Simulation summary

When ordered Sr0.5Ca0.5Zn2N2 [P-3m1, No. 164] (temperature: 300, doping: 20) is calculated with scattering in proportion to the density of states in r²SCAN with spin-orbit coupling, the n-type Seebeck coefficient S (n = 10²⁰ cm⁻³, T = 300 K, scattering rate ∝ DOS) is -6 μV K⁻¹ and the thermoelectric power for 10²⁰ holes/cm³ at room temperature in the DOS scattering model is 108 μV K⁻¹.

We ran scattering in proportion to the density of states in r²SCAN with spin-orbit coupling on LiZrIrSn [F-43m, No. 216] (temperature: 300, doping: 20) and found that its n-type Seebeck coefficient S (n = 10²⁰ cm⁻³, T = 300 K, scattering rate ∝ DOS) is -232 μV K⁻¹ and its thermoelectric power for 10²⁰ holes/cm³ at room temperature in the DOS scattering model is 169 μV K⁻¹.

When ordered Rb0.5Na0.5InTe2 [I422, No. 97] (temperature: 300, doping: 20) is calculated with scattering in proportion to the density of states in r²SCAN with spin-orbit coupling, the n-type Seebeck coefficient S (n = 10²⁰ cm⁻³, T = 300 K, scattering rate ∝ DOS) is -4 μV K⁻¹ and the thermoelectric power for 10²⁰ holes/cm³ at room temperature in the DOS scattering model is 164 μV K⁻¹.

When AgBiSe2 [P-3m1, No. 164] (temperature: 300, doping: 20) is calculated with scattering in proportion to the density of states in r²SCAN with spin-orbit coupling, the n-type Seebeck coefficient S (n = 10²⁰ cm⁻³, T = 300 K, scattering rate ∝ DOS) is -28 μV K⁻¹ and the thermoelectric power for 10²⁰ holes/cm³ at room temperature in the DOS scattering model is 197 μV K⁻¹.

We ran scattering in proportion to the density of states in r²SCAN with spin-orbit coupling on LiCaBi [P-62m, No. 189] (temperature: 300, doping: 20) and found that its n-type Seebeck coefficient S (n = 10²⁰ cm⁻³, T = 300 K, scattering rate ∝ DOS) is -22 μV K⁻¹ and its thermoelectric power for 10²⁰ holes/cm³ at room temperature in the DOS scattering model is 37 μV K⁻¹.

When AgPaSe3 [Cmcm] (temperature: 300, doping: 20) is calculated with scattering in proportion to the density of states in r²SCAN with spin-orbit coupling, the n-type Seebeck coefficient S (n = 10²⁰ cm⁻³, T = 300 K, scattering rate ∝ DOS) is 116 μV K⁻¹ and the thermoelectric power for 10²⁰ holes/cm³ at room temperature in the DOS scattering model is 44 μV K⁻¹.

We ran scattering in proportion to the density of states in r²SCAN with spin-orbit coupling on LiTiPdGa [F-43m, No. 216] (temperature: 300, doping: 20) and found that its n-type Seebeck coefficient S (n = 10²⁰ cm⁻³, T = 300 K, scattering rate ∝ DOS) is -260 μV K⁻¹ and its thermoelectric power for 10²⁰ holes/cm³ at room temperature in the DOS scattering model is 257 μV K⁻¹.